an orthorhombic LuHf2Pt3Sn2Bi(001) slab [C2221] was studied in r²SCAN, where its surface formation energy equals 1.7 J/m^2.
Within r²SCAN, a rhombohedral NiAl6TiO12(01-12) slab [R-3] is found to have a surface formation energy of 1.6 J/m^2.
a rhombohedral Sc2WAl3(12-32) slab [R-3m] was studied in r²SCAN, where its surface formation energy equals 1.9 J/m^2.
Within r²SCAN, a trigonal WMoO6(10-10) slab [P3] is found to have a surface formation energy of 0.5 J/m^2.
Within r2SCAN+rVV10, the (101) surface of Pt3Rh6Se16 [P2/m] is found to have a surface formation energy of 0.6 J/m^2.
a cubic Sr3Bi2Si3S12(110) slab [Ia-3d] was studied in r2SCAN+rVV10 (remark: may be polar), where its surface formation energy equals 0.7 J/m^2.
a hexagonal BaBeSi(10-11) slab [P63/mmc] was studied in r2SCAN+rVV10, where its surface formation energy equals 0.9 J/m^2.
Within r²SCAN, a hexagonal NdNiIn(20-21) slab [P-62m] (ISPIN = 1) is found to have a surface formation energy of 1.1 J/m^2.
Within r2SCAN+rVV10, a rhombohedral CsScS2(10-11) slab [R-3m] is found to have a surface formation energy of 0.5 J/m^2.
Within r²SCAN, the (0001) surface of Pd2Te3Se [P63mc] is found to have a surface formation energy of 0.1 J/m^2.
an orthorhombic Ca5Pb2O8(101) slab [Immm] was studied in r²SCAN, where its surface formation energy equals 0.9 J/m^2.
an orthorhombic CuHgTeBr(101) slab [Pmma] was studied in r²SCAN, where its surface formation energy equals 0.2 J/m^2.
a rhombohedral CuAlP2Se6(0001) slab [R3] was studied in r2SCAN+D4, where its surface formation energy equals 0.1 J/m^2.
The (110) surface of AgSbSiO5 [Pnna] was studied in r²SCAN (remark: perhaps lowered by a distortion), where its surface formation energy equals 1.1 J/m^2.
a monoclinic La4Ti26N39(001) slab [C2/m] was studied in r²SCAN, where its surface formation energy equals 1.0 J/m^2.
Within r²SCAN, the (10-12) surface of Ca6NiCu5As6 [P-62m] (no spin) is found to have a surface formation energy of 1.1 J/m^2.
a hexagonal Ca23PtSb8(BO3)8(11-22) slab [P-6m2] was studied in r²SCAN, where its surface formation energy equals 1.1 J/m^2.
Within r²SCAN, a cubic VFeSn(331) slab [F-43m] is found to have a surface formation energy of 1.5 J/m^2.
The (110) surface of HfAl2 [Fd-3m] was studied in r²SCAN, where its surface formation energy equals 1.8 J/m^2.
a tetragonal CuAl2PN4(112) slab [I-4] was studied in r²SCAN (remark: may be polar), where its surface formation energy equals 2.5 J/m^2.
a pyrochlore Tl2Ru2O7(111) slab was studied in r²SCAN, where its surface formation energy equals 1.0 J/m^2.
an orthorhombic Ti18Al5Sn7N9(100) slab [Amm2] was studied in r²SCAN, where its surface formation energy equals 0.5 J/m^2.
Within r2SCAN+rVV10, the (001) surface of Y3NTe3 [Pnma] is found to have a surface formation energy of 0.5 J/m^2.
a monoclinic Cu8P2S5(001) slab [Cm] was studied in r²SCAN, where its surface formation energy equals 0.2 J/m^2.
Within r²SCAN, the (100) surface of Ti2TaO2N3 [Cmcm] is found to have a surface formation energy of 1.1 J/m^2.
a trigonal Zr14Nb3C16O2(0001) slab [P-3m1] was studied in r²SCAN, where its surface formation energy equals 0.2 J/m^2.
a tetragonal Ta12W4InSe7(001) slab [P4mm] was studied in r2SCAN+rVV10, where its surface formation energy equals 0.4 J/m^2.
a triclinic C12As4N12BrF31(011) slab [P1] was studied in r2SCAN+rVV10, where its surface formation energy equals 0.1 J/m^2.
Within r²SCAN, a rhombohedral V3Re3OsGe(10-11) slab [R-3m] is found to have a surface formation energy of 2.9 J/m^2.
Within r2SCAN+rVV10, the (02-21) surface of SnGe3(SeO3)8 [R-3] is found to have a surface formation energy of 0.9 J/m^2.
Within r²SCAN, the (101) surface of Ni4PtB3 [I4/mcm] (no spin) (remark: perhaps lowered by a distortion) is found to have a surface formation energy of 1.6 J/m^2.
The (001) surface of La2SnSb2Te3 [P4/nmm] was studied in PBEsol, where its surface formation energy equals 0.2 J/m^2.